Computed values

HSE06 predicts that NH4AgWS4 (I-4) has a calculated direct gap E_g^dir of 2.77 eV, a calculated band gap with SOC of 2.44 eV and a calculated SOC-corrected minimum direct gap of 2.74 eV.

HSE06 gives Cs2Ge3Cl8 (C2/m) a calculated direct gap E_g^dir of 3.69 eV and a calculated band gap with SOC of 3.68 eV.

HSE06 predicts that HfZrPt2Sn2 (Pm) has a calculated direct gap E_g^dir of 1.25 eV, a calculated band gap with SOC of 1.14 eV and a calculated SOC-corrected minimum direct gap of 1.15 eV.

r²SCAN predicts that Rb3Dy2TmO6 (C2/m) (remark: 4f levels left out) has a calculated direct gap E_g^dir of 4.20 eV.

r²SCAN+rVV10 predicts that Cs8SI3Cl3 (R-3m) has a calculated direct gap E_g^dir of 2.20 eV and a calculated band gap with SOC of 2.17 eV.

r²SCAN+rVV10 gives CdAt (P-3m1) a calculated direct gap E_g^dir of 1.22 eV, a calculated band gap with SOC of 0.73 eV and a calculated SOC-corrected minimum direct gap of 0.73 eV.

HSE06 predicts that half-Heusler HfRhSb has a calculated direct gap E_g^dir of 2.18 eV, a calculated band gap with SOC of 1.45 eV and a calculated SOC-corrected minimum direct gap of 2.15 eV.

HSE06 predicts that YPuBr5 (P21/m) has a calculated direct gap E_g^dir of 0.60 eV.

r²SCAN+rVV10 predicts that HgBe2In2I6 (P-1) has a calculated direct gap E_g^dir of 2.20 eV and a calculated band gap with SOC of 2.00 eV.

HSE06 predicts that C8H12F6N3P (P-1) has a calculated direct gap E_g^dir of 6.12 eV and a calculated band gap with SOC of 6.10 eV.

HSE06 predicts that Mg3H5F (P2/m) has a calculated direct gap E_g^dir of 5.91 eV and a calculated band gap with SOC of 5.15 eV.

r²SCAN predicts that KNaMoO2F4 (P4/nmm) has a calculated direct gap E_g^dir of 1.97 eV.

HSE06 predicts that CeGdO2Br2 (P4mm) has a calculated direct gap E_g^dir of 3.38 eV.

HSE06 gives C26H32N2O8 (P-1) a calculated direct gap E_g^dir of 4.25 eV and a calculated band gap with SOC of 4.25 eV.

HSE06 predicts that CeCr(AsO4)2 (P-3) has a calculated direct gap E_g^dir of 4.80 eV.

HSE06 predicts that SrIrV2O8 (P-3m1) has a calculated direct gap E_g^dir of 0.99 eV.